Q: What does DD-RSH-CAM, as a correction to r2SCAN+rVV10 give for the (101) BiScO4 surface (P2/c) (remark: about 1.3 eV less on a face of like energy)?
A: The ionisation energy by DD-RSH-CAM is 8.73 eV and the electron affinity by DD-RSH-CAM is 5.25 eV.